Q: What does SG4 give for a neutral Al_i center in hexagonal Ag2Al (#189) (Al-rich environment, 27 atoms per supercell) (remark: doubtful: it includes the strain energy of another functional's geometry)?
A: The formation energy E_f is 2.93 eV.

Q: What does HSEsol give for the (010) facet of monoclinic Au2Ag7Ga2 (#12) (slab thickness = 8.0 Å)?
A: The computed E_gap is 0.00 eV.